We ran HSE06 hybrid DFT on InAl3Sb2As2 in R3m (-0.75% biaxial strain in the (0001) plane) and found that its computed band gap is 0.36 eV. When silica in P21 (+1.5% [100]/[010] shear strain) is calculated with DD-PBE0, the computed band gap is 10.30 eV. When unstrained SiO2 (α-quartz, P3121) is measured, the band gap is 8.9 eV. When TlBiF6 in R-3 is calculated with PBEsol+U, the computed band gap is 1.88 eV. We ran r2SCAN meta-GGA on Rh3Co4Ru in Cm and found that its computed band gap is 0.00 eV. We ran r2SCAN+D4 on C2H6Zn in P21/c (at p = 8 GPa) and found that its computed band gap is 4.18 eV. When IrBaO2 in Cmcm (+1% (010) biaxial strain) is calculated with r2SCAN+SOC, the computed band gap is 0.00 eV. We ran rMGGAC on Fe3CrNb2 in P63/mmc (remark: doubtful) and found that its computed band gap is 0.00 eV. When CrTiAs2 in Pmc21 (keeping the TiMoAs2 lattice) is calculated with DFT (PBEsol), the computed band gap is 0.00 eV. We ran HISS on AlLi7 in P-1 (keeping the Ag7Al lattice) and found that its computed band gap is 0.00 eV. When ordered PtS1.6Se0.4 in P-3m1 (at p = 1 GPa) is calculated with TPSSh, the computed band gap is 0.73 eV. We ran HSE06 hybrid DFT on hexagonal tungsten disilicide (uniaxial strain ε = -1% along [0001]) and found that its computed band gap is 0.42 eV. Measurements on WSi2 (hexagonal, P6222) find a band gap of 0.4 eV (film, resistivity vs temperature). When Cd3Al2P4 in C2/c is calculated with HSE06 hybrid DFT, the computed band gap is 1.83 eV. We ran optPBE-vdW on Al2Cu6CoRu3 in Cm and found that its computed band gap is 0.00 eV. We ran HSE06 hybrid DFT on ordered HgSe0.75S0.25 in P-43m and found that its computed band gap is 0.00 eV. We ran PBEsol+U on Al2CoDy in Cmcm and found that its computed band gap is 0.00 eV. When SnCaSb2O8 in C2/m (keeping the CaSnAs2O8 lattice) is calculated with r2SCAN meta-GGA, the computed band gap is 1.91 eV.